First-principles data

When tetragonal ordered SnSe$_{0.8}$Te$_{0.2}$ (#139) is calculated with TPSS, the V/N is 29 Å³/atom. When orthorhombic Fe$_{3}$Pd (#71) is calculated with MACE-MPA-0 (machine-learned potential), the E$_{form}$ is 0.0 eV atom⁻¹. When rhombohedral Na$_{2}$TaBiSe$_{6}$ (#148) is calculated with DFT-PBEsol, the E$_{form}$ is -0.5 eV atom⁻¹. We ran DFT-PBEsol on orthorhombic MnFe$_{4}$Pt$_{3}$Pd$_{4}$ (#47) (remark: not the ground state) and found that its first-shell Pd bond distance (max.) is 2.767 Å. We ran GW (G0W0 from r2SCAN) on trigonal ordered Si$_{0.5}$Sn$_{0.5}$ (#164) (remark: doubtful) and found that its calculated min. direct gap is 0.827 eV. We ran r2SCAN+rVV10 on Ta2WVS8 (#156) (remark: doubtful) and found that its magnetization M is 0.1 μB/atom. When tetragonal MoRu$_{2}$Ni (#123) (lattice parameters set to NbRu$_{2}$Ni values) is calculated with WC, the magnetization M is 0.0 μB/atom. When tetragonal Y$_{4}$Ag$_{3}$Hg (#123) is calculated with DFT (r2SCAN), the E$_{form}$ is -0.4 eV atom⁻¹. We ran PET-MAD-S 1.6 (machine-learned potential) on orthorhombic Pt$_{2}$Al (#62) (-1.2% (010) biaxial strain) and found that its V/N is 14 Å³/atom. When tetragonal ordered Ta$_{0.75}$Nb$_{0.25}$Mo (#123) is calculated with rSCAN, the average DOS within approximately ±0.2 eV of the Fermi level is 0.650 states/eV per atom. We ran GFN1-xTB (tight binding) on rhombohedral Ge$_{5}$Si$_{2}$ (#160) (pressure: 1.5 GPa) (remark: doubtful: the gap is so narrow that the bands may be inverted) and found that its average electron effective mass is 0.27 m_0. When CdHgSTe (P3m1) (+1% biaxial strain in the (11-20) plane) is calculated with DFT (r2SCAN), the minimum optical phonon frequency ω$_{min}$ at the Γ point (imaginary modes negative) is 26.04 cm⁻¹. When trigonal CsGeBiI$_{6}$ (#162) is calculated with TASK, the average electron effective mass is 1.42 m_0. We ran DFT-PBEsol on trigonal ordered PbSe$_{0.5}$Te$_{0.5}$ (#156) and found that its hole conductivity effective mass (directional harmonic mean) is 0.419 m_0, its C11 is 45.59 GPa, its C12 is 48.81 GPa, its C13 is 10.98 GPa and its C33 is 56.26 GPa. When trigonal ordered Mg$_{2}$Sn$_{0.5}$Si$_{0.5}$O$_{4}$ (#156) is calculated with DFT-PBEsol, the V/N is 11 Å³/atom. We ran DFT (r2SCAN) on cubic Cu$_{3}$Si (#225) (lattice parameters set to Fe$_{3}$Si values) and found that its mean NN distance is 2.433 Å and its mean bond length between the Cu site and its 8 nearest neighbours is 2.433 Å. When CsLuTe2 (P63/mmc) is calculated with DFT-PBEsol (remark: without LO-TO splitting), the highest phonon wavenumber at q = 0 (without LO–TO splitting) is 154 cm⁻¹. We ran SCAN on orthorhombic AgHgSI (#51) (+0.8% (001) biaxial strain) and found that its average electron effective mass is 0.28 m_0. When tetragonal ordered CsCd$_{0.5}$Zn$_{0.5}$F$_{3}$ (#123) (P4/mmm-ordered, unlike-pair fraction 33%) is calculated with hybrid DFT (HSE06), the ρ is 5.461 g/cm^3 and the mean NN distance is 2.311 Å. When MnTaMoIr (P4/nmm) is calculated with DFT-PBEsol, the ρ is 14.71 g/cm^3 and the mean NN distance is 2.639 Å. When tetragonal FeCoPd$_{6}$ (#123) (-1.5% (001) biaxial strain) is calculated with DFT-PBEsol, the calculated band gap E$_{g}$ is 0.0 eV. When orthorhombic MnAl$_{2}$Ge (#63) is calculated with DFT (r2SCAN), the average DOS within approximately ±0.2 eV of the Fermi level is 0.188 states/eV per atom, the spin polarization P close to the Fermi level is 29.27 % and the largest atomic spin magnetic moment is 1.016 μB. We ran DFT (LDA) on tetragonal CrMoN$_{2}$ (#123) and found that its average DOS within approximately ±0.2 eV of the Fermi level is 0.757 states/eV per atom, its mean magnitude of the group velocity on the Fermi surface is 3.804 10⁵ m/s, its spin polarization P close to the Fermi level is 11.74 % and its largest atomic spin magnetic moment is 1.890 μB. We ran HSE06+D3 on Pt3NiS8 (R-3m) (+2.4% biaxial strain in the (10-10) plane) and found that its calculated band gap E$_{g}$ is 0.9 eV. We ran DFT-PBEsol on infinite-layer SrCuO2 (P4/mmm) and found that its E$_{form}$ is -1.8 eV atom⁻¹. When Mo2V2STe7 (P3m1) (+0.5% uniaxial strain along [0001]) is calculated with TASK, the magnetization M is 0.2 μB/atom. We ran DFT (r2SCAN) on orthorhombic Hf$_{6}$Co$_{4}$Cu$_{5}$Au (#38) (pressure: 16 GPa) and found that its a-axis length is 6.185 Å, its length of lattice vector b is 11.34 Å, its unit-cell edge length c is 6.473 Å, its ρ is 13.32 g/cm^3, its mean NN distance is 2.492 Å and its shortest bond length from Cu to its first coordination sphere is 2.484 Å. We ran WC on ZrTa3 (Fm-3m) and found that its average DOS within approximately ±0.2 eV of the Fermi level is 1.558 states/eV per atom and its mean magnitude of the group velocity on the Fermi surface is 4.742 10⁵ m/s. We ran DFT-PBEsol on hexagonal Lu$_{2}$AsTe (#194) and found that its calculated band gap E$_{g}$ is 0.0 eV. When tetragonal Ni$_{6}$CuAgIn$_{4}$ (#139) is calculated with DFT (r2SCAN), the average DOS within approximately ±0.4 eV of the Fermi level is 0.529 states/eV per atom. When FePtCu (Imm2) (spins parallel) is calculated with MS-PBEl, the magnetization M is 1.2 μB/atom. When orthorhombic Ti$_{2}$AuAg (#25) is calculated with MACE-MPA-0 (machine-learned potential), the Θ$_{D}$ (elastic) is 244.8 K.